DFT results

According to r²SCAN, Sr$_{3}$Ca$_{3}$Pt$_{3}$Ag$_{2}$Au (C2) (-1.2% biaxial strain parallel to (100)) has an atomic volume of 25.9 Å³ per atom.
According to PET-OMat-S (machine-learned potential), niobium phosphide (NbP) (Cmcm) has an atomic volume of 15.5 Å³ per atom.